Computed values

DFT (LDA) predicts that titanium monoaluminide (TiAl) (#166) has a cell volume per atom of 15.8 Å^3/atom.

DFT-PBEsol predicts that ordered SnS0.2Se0.8 (#166) ((0001) plane strained biaxially by +1%, remaining dimensions unchanged) has a computed E_gap of 0.00 eV.

DFT-PBEsol gives a sheet of VOBrI a computed E_gap of 0.52 eV.

PET-OMat-S (machine-learned potential) predicts that TaAl2 (P6222) (remark: without LO-TO splitting) has a top zone-centre optical mode of 333 cm-1.

GW (G0W0 from PBE) predicts that zincblende zinc monosulfide (#216) has a computed E_gap of 3.36 eV. In the lab, it shows a band gap of 3.66 eV (zincblende, 300 K, direct).

DFT-PBEsol gives HfZrO4 (Pc) (+2% biaxial strain in the (100) plane, other dimensions held) a harmonic average of the effective mass of holes over crystal directions of 2.507 mₑ, an E(ε) − E(0) of 13.14 meV atom⁻¹ and a direction-averaged in-plane stress σip (positive for tension) of 8.874 GPa.

r²SCAN+rVV10 gives GeSi2 (I-4m2) a cell volume per atom of 20.8 Å^3/atom.

DFT-PBEsol gives AlTaN2O (#12) ((001) plane strained biaxially by +2.4%, remaining dimensions unchanged) a conduction-band effective mass of 0.48 mₑ.